Q: What does HSE06 on r2SCAN geometries give for an In atom (bonded to 5 O; 3.96 Å from the defect) at an O vacancy holding two H (charge 0; as two H on metals; the missing O was bonded to 4 In; nearest metals In at 2.1 Å, In at 2.3 Å, In at 2.3 Å, In at 2.5 Å and Zn at 3.5 Å) in InGaZnO₄ (amorphous, low density, 5.53 g/cm³) (remark: such values missed their lab check, which had only other elements; a learned potential made the glass; the structure isn't a minimum in HSE06)?
A: The indium-115 quadrupolar coupling C_Q is -169 MHz.